Computed values

Crystal	Symmetry	Theory	Result
C2H3F2NO	No. 14	r2SCAN+rVV10	N 2p PDOS per atom integrated over occupied states 4.1; VBM-referenced center of mass of the occupied N 2p partial DOS -4.78 eV; F 2p PDOS per atom integrated over occupied states 5.2; VBM-referenced center of mass of the occupied F 2p partial DOS -4.84 eV
Pd2Pt3Y	No. 191	r2SCAN	Y 4d PDOS per atom integrated over occupied states 1.8; occupied Y 4d band centre relative to E_F -3.10 eV; Pd 4d PDOS per atom integrated over occupied states 9.3; occupied Pd 4d band centre relative to E_F -3.08 eV; Pt 5d PDOS per atom integrated over occupied states 9.0; occupied Pt 5d band centre relative to E_F -3.40 eV
AuGa3Nb12	No. 47	r2SCAN	Nb 4d PDOS per atom integrated over occupied states 4.3; occupied Nb 4d band centre relative to E_F -1.94 eV; Au 5d PDOS per atom integrated over occupied states 9.3; occupied Au 5d band centre relative to E_F -5.90 eV; Ga 4s PDOS per atom integrated over occupied states 1.0; occupied Ga 4s band centre relative to E_F -7.09 eV
As2Ba3O16P4	No. 15	r2SCAN	P 3p PDOS per atom integrated over occupied states 1.1; VBM-referenced center of mass of the occupied P 3p partial DOS -4.84 eV; O 2p PDOS per atom integrated over occupied states 5.1; VBM-referenced center of mass of the occupied O 2p partial DOS -2.75 eV
Cs3O5Rb3Zn2	No. 8	r2SCAN	O 2p PDOS per atom integrated over occupied states 5.4; VBM-referenced center of mass of the occupied O 2p partial DOS -1.15 eV
LaNOSr	No. 160	r2SCAN	La 5d PDOS per atom integrated over occupied states 1.6; VBM-referenced center of mass of the occupied La 5d partial DOS -1.56 eV; La 4f PDOS per atom integrated over occupied states 0.2; VBM-referenced center of mass of the occupied La 4f partial DOS -0.85 eV; O 2p PDOS per atom integrated over occupied states 5.1; VBM-referenced center of mass of the occupied O 2p partial DOS -2.36 eV
K2CuVS4	Fddd	r2SCAN+rVV10	S 3p PDOS per atom integrated over occupied states 4.8; VBM-referenced center of mass of the occupied S 3p partial DOS -2.58 eV
Ba2Hf3O8	No. 12	r2SCAN	Ba 5p PDOS per atom integrated over occupied states 5.9; VBM-referenced center of mass of the occupied Ba 5p partial DOS -10.08 eV; Hf 5d PDOS per atom integrated over occupied states 1.7; VBM-referenced center of mass of the occupied Hf 5d partial DOS -2.63 eV; O 2p PDOS per atom integrated over occupied states 5.1; VBM-referenced center of mass of the occupied O 2p partial DOS -1.67 eV
Ba3Ga3N5	C2/c	r2SCAN	N 2p PDOS per atom integrated over occupied states 4.4; VBM-referenced center of mass of the occupied N 2p partial DOS -1.77 eV
NiSSb	No. 31	r2SCAN	Ni 3d PDOS per atom integrated over occupied states 8.8; occupied Ni 3d band centre relative to E_F -2.59 eV; Sb 5s PDOS per atom integrated over occupied states 1.8; occupied Sb 5s band centre relative to E_F -9.67 eV; Sb 5p PDOS per atom integrated over occupied states 3.0; occupied Sb 5p band centre relative to E_F -4.15 eV
Y7Ru2Se2	Imm2	r2SCAN	Y 4d PDOS per atom integrated over occupied states 2.0; occupied Y 4d band centre relative to E_F -1.80 eV; Ru 4d PDOS per atom integrated over occupied states 7.5; occupied Ru 4d band centre relative to E_F -1.86 eV; Se 4p PDOS per atom integrated over occupied states 4.7; occupied Se 4p band centre relative to E_F -4.46 eV
Tl2Pb7	P-31m	r2SCAN	Pb 6p PDOS per atom integrated over occupied states 2.1; occupied Pb 6p band centre relative to E_F -2.68 eV
Ag3GeRbS4	No. 11	r2SCAN+rVV10	Ge 4p PDOS per atom integrated over occupied states 2.2; S 3p PDOS per atom integrated over occupied states 4.8; VBM-referenced center of mass of the occupied S 3p partial DOS -2.86 eV
GePt3	No. 74	r2SCAN	Pt 5d PDOS per atom integrated over occupied states 9.0; occupied Pt 5d band centre relative to E_F -3.55 eV; Ge 4s PDOS per atom integrated over occupied states 1.5; occupied Ge 4s band centre relative to E_F -9.61 eV; Ge 4p PDOS per atom integrated over occupied states 2.6; occupied Ge 4p band centre relative to E_F -5.51 eV
BeF5Mo	No. 15	r2SCAN+U	Mo 4d PDOS per atom integrated over occupied states 3.8; VBM-referenced center of mass of the occupied Mo 4d partial DOS -2.24 eV; F 2p PDOS per atom integrated over occupied states 5.6; VBM-referenced center of mass of the occupied F 2p partial DOS -4.44 eV
H2O3PRbSe	No. 8	r2SCAN	Rb 4p PDOS per atom integrated over occupied states 6.0; VBM-referenced center of mass of the occupied Rb 4p partial DOS -9.51 eV; H 1s PDOS per atom integrated over occupied states 0.4; VBM-referenced center of mass of the occupied H 1s partial DOS -8.91 eV; P 3p PDOS per atom integrated over occupied states 1.4; VBM-referenced center of mass of the occupied P 3p partial DOS -6.06 eV
BCsFeO11P3	No. 62	r2SCAN+U	P 3p PDOS per atom integrated over occupied states 1.1; VBM-referenced center of mass of the occupied P 3p partial DOS -5.59 eV; O 2p PDOS per atom integrated over occupied states 5.1; VBM-referenced center of mass of the occupied O 2p partial DOS -3.05 eV
O4SiSr2	No. 11	r2SCAN	Si 3p PDOS per atom integrated over occupied states 0.9; VBM-referenced center of mass of the occupied Si 3p partial DOS -3.31 eV; O 2p PDOS per atom integrated over occupied states 5.2; VBM-referenced center of mass of the occupied O 2p partial DOS -1.76 eV
GeNiSe	No. 29	r2SCAN	Ni 3d PDOS per atom integrated over occupied states 8.8; occupied Ni 3d band centre relative to E_F -2.19 eV; Ge 4s PDOS per atom integrated over occupied states 1.6; occupied Ge 4s band centre relative to E_F -8.09 eV; Ge 4p PDOS per atom integrated over occupied states 2.5; occupied Ge 4p band centre relative to E_F -3.34 eV
Mg3Sr4Zn2	No. 12	r2SCAN	Zn 3d PDOS per atom integrated over occupied states 10; occupied Zn 3d band centre relative to E_F -7.24 eV
Cr3Se6Tl2	No. 12	r2SCAN	Tl 6s PDOS per atom integrated over occupied states 1.8; occupied Tl 6s band centre relative to E_F -4.95 eV; Tl 6p PDOS per atom integrated over occupied states 1.0; Cr 3d PDOS per atom integrated over occupied states 4.7; occupied Cr 3d band centre relative to E_F -2.05 eV; Se 4p PDOS per atom integrated over occupied states 4.6
C12H19CuN5O2S	No. 2	r2SCAN+rVV10	Cu 3d PDOS per atom integrated over occupied states 9.3; VBM-referenced center of mass of the occupied Cu 3d partial DOS -3.02 eV; C 2p PDOS per atom integrated over occupied states 2.7; VBM-referenced center of mass of the occupied C 2p partial DOS -5.84 eV; O 2p PDOS per atom integrated over occupied states 4.4; VBM-referenced center of mass of the occupied O 2p partial DOS -4.88 eV
Au4Sn7Sr3	No. 12	r2SCAN	Au 5d PDOS per atom integrated over occupied states 9.7; occupied Au 5d band centre relative to E_F -5.01 eV; Sn 5s PDOS per atom integrated over occupied states 1.7; occupied Sn 5s band centre relative to E_F -7.14 eV; Sn 5p PDOS per atom integrated over occupied states 2.9; occupied Sn 5p band centre relative to E_F -2.94 eV
PtSiY	No. 187	r2SCAN	Y 4d PDOS per atom integrated over occupied states 1.9; occupied Y 4d band centre relative to E_F -2.77 eV; Pt 5d PDOS per atom integrated over occupied states 9.0; occupied Pt 5d band centre relative to E_F -3.93 eV; Si 3p PDOS per atom integrated over occupied states 3.1; occupied Si 3p band centre relative to E_F -3.10 eV
Pu2BrCl4	R-3m	r2SCAN+U	Pu 6d PDOS per atom integrated over occupied states 1.2; Pu 5f PDOS per atom integrated over occupied states 5.6; occupied Pu 5f band centre relative to E_F -1.38 eV; Br 4p PDOS per atom integrated over occupied states 5.3; occupied Br 4p band centre relative to E_F -3.59 eV; Cl 3p PDOS per atom integrated over occupied states 5.4
C8H6N4O2	No. 14	r2SCAN+rVV10	C 2p PDOS per atom integrated over occupied states 2.7; VBM-referenced center of mass of the occupied C 2p partial DOS -4.82 eV; H 1s PDOS per atom integrated over occupied states 0.7; VBM-referenced center of mass of the occupied H 1s partial DOS -6.01 eV; O 2p PDOS per atom integrated over occupied states 4.7; VBM-referenced center of mass of the occupied O 2p partial DOS -3.63 eV
Cu2F7K2Rb	No. 139	r2SCAN+U	F 2p PDOS per atom integrated over occupied states 5.8; VBM-referenced center of mass of the occupied F 2p partial DOS -3.22 eV
AuCl2CsI2	No. 14	r2SCAN+rVV10	Cs 5p PDOS per atom integrated over occupied states 6.0; VBM-referenced center of mass of the occupied Cs 5p partial DOS -6.99 eV; Au 5d PDOS per atom integrated over occupied states 9.3; VBM-referenced center of mass of the occupied Au 5d partial DOS -4.00 eV; I 5p PDOS per atom integrated over occupied states 5.3; VBM-referenced center of mass of the occupied I 5p partial DOS -1.16 eV
Rb2CaHgF6	Fm-3m	r2SCAN	Rb 4p PDOS per atom integrated over occupied states 6.0; VBM-referenced center of mass of the occupied Rb 4p partial DOS -8.29 eV; Hg 5d PDOS per atom integrated over occupied states 9.9; VBM-referenced center of mass of the occupied Hg 5d partial DOS -3.49 eV; F 2p PDOS per atom integrated over occupied states 5.8; VBM-referenced center of mass of the occupied F 2p partial DOS -1.94 eV
β-GaHO2	-	r2SCAN	Ga 4s PDOS per atom integrated over occupied states 0.5; VBM-referenced center of mass of the occupied Ga 4s partial DOS -5.57 eV; Ga 4p PDOS per atom integrated over occupied states 0.8; VBM-referenced center of mass of the occupied Ga 4p partial DOS -3.43 eV; O 2p PDOS per atom integrated over occupied states 4.9; VBM-referenced center of mass of the occupied O 2p partial DOS -2.56 eV
Cu6Ga2Mn	No. 12	r2SCAN	Ga 4p PDOS per atom integrated over occupied states 2.7; occupied Ga 4p band centre relative to E_F -3.75 eV
Au3Ba2In5	No. 72	r2SCAN	Ba 5p PDOS per atom integrated over occupied states 6.0; occupied Ba 5p band centre relative to E_F -13.75 eV; Au 5d PDOS per atom integrated over occupied states 9.7; occupied Au 5d band centre relative to E_F -4.63 eV; In 5s PDOS per atom integrated over occupied states 1.3; occupied In 5s band centre relative to E_F -5.39 eV